[transition-state theory on HSE06-D3(BJ)//r2SCAN+rVV10 (no better than guessing on published processes)] natively oxidized Cu (modeled by Cu2O(100), 5.6 μ-OH/nm²) vs amorphous SiO2 (4.1 OH/nm²), initial uptake of bis(cyclopentadienyl)dihydridomolybdenum with no inhibitor, precursor pressure of 10 Pa (remark: r2SCAN+rVV10 missed its lab check on sticking probabilities; first steps on ideal surfaces, not a film's selectivity; one patch of a glass that a learned potential made; the limits are for a further step that takes 1 s or no time; the slab has a lower form; this approach missed its lab check on selectivity; uptake on SiO2 may be too high; uptake on oxidised Cu may be too low): lower bound on log10 of the oxidized Cu:SiO2 uptake-rate ratio at 150 °C = -17.1, lower bound on log10 of the oxidized Cu:SiO2 uptake-rate ratio at 250 °C = -9.5, upper bound on log10(rox-Cu/r_SiO2) at 150 °C = -9.1, upper bound on log10(rox-Cu/r_SiO2) at 250 °C = -7.4